Formula & Case & Functional & Remark & Result \\
\hline
wurtzite AlN with Ga on 16.7% of the cation sites and Lu on 16.7% of the cation sites & stress-free, one quasi-random Al32Ga8Lu8N48 cell & DFT (PBEsol) & the same calculation in HSE06 missed its lab check & calculated band gap Eg (counting any defect levels) 3.02 eV \\
monoclinic P21/c HfO₂ co-doped with Ga (9.38%) and P (9.38%) on the cation sublattice & stress-free, one quasi-random Hf26Ga3P3O64 cell & r2SCAN meta-GGA & not checked against measurements & calculated band gap Eg (counting any defect levels) 4.38 eV \\
layered hexagonal phase of GaN with hafnium on 18.8% of the cation sites and a compensating cation-vacancy concentration of 6.25% of those sites, constrained to stay flat & stress-free, one quasi-random Ga36Hf9N48 cell & HSE06 on r²SCAN+rVV10 geometries & this method missed its lab check & calculated band gap Eg (counting any defect levels) 2.68 eV \\
(Sr, Hf)-codoped w-AlN with Sr on 8.33% and Hf on 8.33% of cation sites & stress-free, one quasi-random Al40Sr4Hf4N48 cell & DFT (PBEsol) & the same calculation in HSE06 missed its lab check & calculated band gap Eg (counting any defect levels) 2.34 eV \\
polar orthorhombic (Pca21) Hf0.5Zr0.5O2 with Gd on 6.25% of the cation sites, Sc on 6.25% of the cation sites and compensating vacancies on 3.12% of the O sites & stress-free, one quasi-random Hf14Zr14Gd2Sc2O62 cell & HSE06 hybrid DFT & not checked against measurements; the polar phase is strongly distorted; 4f levels left out & calculated band gap Eg (counting any defect levels) 5.47 eV \\
CaSnO₃ with the ilmenite structure & stress-free, space group R-3 & HSE06 on r²SCAN+rVV10 geometries & not checked against measurements; the ilmenite-type cell's phonons weren't tested & calculated band gap Eg 4.90 eV \\
180° domain wall on (100) in polar orthorhombic (Pca21) ZrO₂ & with the tetragonal pattern kept and the polar layers in register, at -1% biaxial strain across the polar axis & r²SCAN+rVV10 & not checked against measurements & calculated band gap Eg (of a single domain, on the supercell's k-mesh) 4.39 eV; calculated band gap Eg (with the walls, on the supercell's k-mesh) 4.32 eV; valence band maximum relative to that of a single domain 0.03 eV; conduction band edge relative to a single domain's -0.05 eV \\
layered hexagonal AlN alloyed with Sc (8.33% of the cation sublattice), flat layers imposed & stress-free, one quasi-random Al44Sc4N48 cell & HSE06 on r²SCAN+rVV10 geometries & this method missed its lab check & calculated band gap Eg (counting any defect levels) 4.17 eV \\
the 180° domain wall on (21-30) in wurtzite AlN & an IDB* with a kink every 2½ cells, whose step moves those kinks & HSE06 on r²SCAN+rVV10 geometries & not checked against measurements; small changes of the gap are unreliable & calculated band gap Eg (of a single domain, on the supercell's k-mesh) 5.63 eV; calculated band gap Eg (with the walls, on the supercell's k-mesh) 5.51 eV; valence band maximum relative to that of a single domain 0.10 eV; conduction band edge relative to a single domain's -0.02 eV \\
wurtzite AlN with Nd on 33.3% of the cation sites & stress-free, one quasi-random Al32Nd16N48 cell & HSE06 on r²SCAN+rVV10 geometries & this method missed its lab check; 4f levels left out & calculated band gap Eg (counting any defect levels) 3.26 eV \\
polar o-ZrO₂ with 12.5% of the cations replaced by La and 3.12% of the O sites left vacant as compensation & (111) film at 0% biaxial strain, one quasi-random Zr28La4O62 cell & DFT (PBEsol) & not checked against measurements; the polar phase is strongly distorted & calculated band gap Eg (counting any defect levels) 3.57 eV \\
perovskite SrHfO3 with 1 Mg for Hf and 2 La for Sr in 8 formula units & lowest arrangement found, stress-free, space group P1 & DFT-LDA & not checked against measurements & calculated band gap Eg 3.98 eV \\
Sc-doped rocksalt AlN with 4.17% of the cation sites substituted & stress-free, one quasi-random Al46Sc2N48 cell & r2SCAN meta-GGA & the same calculation in HSE06 missed its lab check & calculated band gap Eg (counting any defect levels) 4.06 eV \\
rutile TiO2 with 2 Al for Ti and 1 O vacancy in 8 formula units & one quasi-random cell, stress-free, space group Cm & DD-PBE0 on r²SCAN+rVV10 geometries & not checked against measurements & calculated band gap Eg 3.79 eV \\
polar orthorhombic (Pca21) HfO2 with La on 6.25% of the cation sites and compensating vacancies on 1.56% of the O sites & (111) film at -1% biaxial strain, one quasi-random Hf30La2O63 cell & r2SCAN meta-GGA & not checked against measurements & calculated band gap Eg (counting any defect levels) 4.03 eV \\
iron-doped Hf₀.₅Zr₀.₅O₂, monoclinic P21/c polymorph, 6.25% cation-site substitution, 1.56% of O sites vacant as compensation & stress-free, one quasi-random Hf15Zr15Fe2O63 cell & HSE06 hybrid DFT & not checked against measurements & calculated band gap Eg (counting any defect levels) 3.79 eV \\
superlattice built from repeated rutile TiO₂/ZrO₂ (100) bilayers & 5 and 1 cation planes in turn, stress-free, space group P2 & DD-PBE0 on r²SCAN+rVV10 geometries & not checked against measurements; the rutile cell can't hold a distortion that may lower it & calculated band gap Eg 3.23 eV \\
Al-doped tetragonal (P42/nmc) HfO₂ with Al on 6.25% of cation sites and compensating vacancies on 1.56% of O sites & clamped to the polar phase's (001) plane at +1% biaxial strain, in its own lowest orientation, one quasi-random Hf30Al2O63 cell & HSE06 on r²SCAN+rVV10 geometries & not checked against measurements; the tetragonal cell is distorted, and is tetragonal only on average & calculated band gap Eg (counting any defect levels) 5.91 eV \\
non-polar orthorhombic (Pbcn) HfO2 with Gd on 3.12% of the cation sites, Sc on 3.12% of the cation sites and compensating vacancies on 1.56% of the O sites & stress-free, one quasi-random Hf30GdScO63 cell & HSE06 on r²SCAN+rVV10 geometries & not checked against measurements; 4f levels left out & calculated band gap Eg (counting any defect levels) 5.08 eV \\
wurtzite GaN doped with 8.33% Y on the cation sites & (0001) film at -1% biaxial strain, one quasi-random Ga44Y4N48 cell & r2SCAN meta-GGA & the same calculation in HSE06 missed its lab check & calculated band gap Eg (counting any defect levels) 2.43 eV \\
(Mg, Hf)-codoped w-AlN with Mg on 25% and Hf on 25% of cation sites & stress-free, one quasi-random Al24Mg12Hf12N48 cell & HSE06 hybrid DFT & this method missed its lab check & calculated band gap Eg (counting any defect levels) 3.14 eV \\
wurtzite-type Al₀.₇₅Sc₀.₂₅N doped with hafnium on 8.33% of the cation sites and carbon on 8.33% of the anion sites & stress-free, one quasi-random Al32Sc12Hf4C4N44 cell & HSE06 hybrid DFT & this method missed its lab check & calculated band gap Eg (counting any defect levels) 3.48 eV \\
monoclinic HfO₂, space group P21/c & clamped to the polar phase's (101) plane at -2% biaxial strain, in its own lowest orientation & r²SCAN+rVV10 & not checked against measurements; the monoclinic phase is strongly distorted & calculated band gap Eg 5.13 eV \\
wurtzite GaN doped with 16.7% Y on the cation sites & stress-free, one quasi-random Ga40Y8N48 cell, lowest unconstrained path found for polarization reversal in 48 formula units & HSE06 on r²SCAN+rVV10 geometries & - & calculated band gap Eg (at the transition state) 2.86 eV \\
Ce-doped monoclinic ZrO₂ (P21/c) with 6.25% of cation sites substituted & clamped to the polar phase's (111) plane at +2% biaxial strain, in its own lowest orientation, one quasi-random Zr30Ce2O64 cell & HSE06 on r²SCAN+rVV10 geometries & not checked against measurements & calculated band gap Eg (counting any defect levels) 4.23 eV \\
monoclinic (P21/c) ZrO2 with N on 1.56% of the anion sites and F on 1.56% of the anion sites & stress-free, Zr32O62NF cell & DFT (PBEsol) & not checked against measurements & calculated band gap Eg (counting any defect levels) 3.45 eV \\
Ca-doped tetragonal (P42/nmc) HfO₂ with Ca on 6.25% of cation sites and compensating vacancies on 3.12% of O sites & clamped to the polar phase's (111) plane at -2% biaxial strain, in its own lowest orientation, one quasi-random Hf30Ca2O62 cell & r2SCAN meta-GGA & not checked against measurements; the tetragonal cell is distorted, and is tetragonal only on average & calculated band gap Eg (counting any defect levels) 4.60 eV \\
monoclinic P21/c HfO₂ co-doped with Ba (3.12%) and Nb (6.25%) on the cation sublattice & stress-free, one quasi-random Hf29Nb2BaO64 cell & HSE06 hybrid DFT & not checked against measurements & calculated band gap Eg (counting any defect levels) 4.30 eV \\
wurtzite GaN doped with 33.3% In on the cation sites & (0001) film at +3% biaxial strain, one quasi-random Ga32In16N48 cell & HSE06 on r²SCAN+rVV10 geometries & this method missed its lab check & calculated band gap Eg (counting any defect levels) 1.86 eV \\
wurtzite Al0.75Sc0.25N with B on 8.33% of the cation sites & (0001) film at -3% biaxial strain, one quasi-random Al32Sc12B4N48 cell & r²SCAN+rVV10 & the same calculation in HSE06 missed its lab check & calculated band gap Eg (counting any defect levels) 2.83 eV \\
wurtzite Al₀.₆₇Sc₀.₃₃N doped with 8.33% B on the cation sites & stress-free, one quasi-random Al28Sc16B4N48 cell, lowest unconstrained path found for polarization reversal in 48 formula units & HSE06 on r²SCAN+rVV10 geometries & - & calculated band gap Eg (at the transition state) 3.69 eV \\
calcium-doped ZrO₂, monoclinic P21/c polymorph, 6.25% cation-site substitution, 3.12% of O sites vacant as compensation & stress-free, one quasi-random Zr30Ca2O62 cell & HSE06 on r²SCAN+rVV10 geometries & not checked against measurements & calculated band gap Eg (counting any defect levels) 4.95 eV \\